Simulation summary

HSE06 run on wurtzite gallium nitride (space group P63mc, no. 186), defect pair of Be incorporated on the Ga sublattice and Fe incorporated on the Ga sublattice, charge 0, spin 3, about C1 symmetry, nucleus: Ga with 4 N at 1.94 to 1.96 Å, 3.22 Å from the atom with the most spin (remark: a state with opposed spins is lower; not HSE06's ground state; the isotropic part lacks core polarization) finished: principal value of A(⁶⁹Ga) closest to zero = 4.66 MHz, ⁶⁹Ga principal hyperfine coupling constant (second largest in magnitude) = 5.30 MHz, principal value of A(⁶⁹Ga) with the greatest magnitude = 7.44 MHz